[HSE] wurtzite AlN in P63mc, Ca on Al's site, charge 0, spin 1/2, about Cs symmetry, nucleus: N with 3 Al at 1.90 to 1.94 Å and 1 Ca at 2.22 Å, with the most spin: a_iso(¹⁴N) = 23.3 MHz, ¹⁴N anisotropic hyperfine constant b (A∥ = a + 2b) = 35.6 MHz, quadrupolar coupling constant CQ for nitrogen-14 = 5.08 MHz, EFG asymmetry parameter η = 0.02, spin density integrated over the atom's Voronoi cell = 0.750 electrons, s contribution to the site's PAW-sphere spin magnetisation = 0.018 electrons
[PBEsol on HSE06 geometries] hexagonal GaN, hydrogen interstitial next to arsenic incorporated on the nitrogen sublattice (H_i–As_N), charge 0, spin 1/2, about Cs symmetry, nucleus: N with 4 Ga at 1.93 to 1.97 Å, 1.97 Å from the atom with the most spin (remark: this charge is never the stable one): a_iso(¹⁴N) = 33.7 MHz, ¹⁴N anisotropic hyperfine constant b (A∥ = a + 2b) = 2.50 MHz, quadrupolar coupling constant CQ for nitrogen-14 = 0.30 MHz, spin density integrated over the atom's Voronoi cell = 0.063 electrons
[HSE] beta-Si3N4, oxygen interstitial next to hafnium incorporated on the silicon sublattice (O_i–Hf_Si), charge -1, spin 1/2, about C1 symmetry, nucleus: N with 2 Si at 1.68 to 1.69 Å and 1 Hf at 2.02 Å, 2.63 Å from the atom with the most spin (remark: this charge is never the stable one): a_iso(¹⁴N) = 0.84 MHz, ¹⁴N anisotropic hyperfine constant b (A∥ = a + 2b) = 0.64 MHz, quadrupolar coupling constant CQ for nitrogen-14 = 1.77 MHz, EFG asymmetry parameter η = 0.29, spin density integrated over the atom's Voronoi cell = 0.007 electrons, p-orbital spin population in the atom's PAW sphere = 0.005 electrons
[PBEsol on HSE06 geometries] h-BN, magnesium incorporated on the boron sublattice next to carbon incorporated on the boron sublattice (MgB–CB), at the measured lattice, charge +1, spin 1/2, about C1 symmetry, nucleus: N with 2 B at 1.40 to 1.41 Å and 1 Mg at 1.94 Å, 2.66 Å from the atom with the most spin: a_iso(¹⁴N) = 36.6 MHz, ¹⁴N anisotropic hyperfine constant b (A∥ = a + 2b) = 15.0 MHz, quadrupolar coupling constant CQ for nitrogen-14 = -1.15 MHz, spin density integrated over the atom's Voronoi cell = 0.294 electrons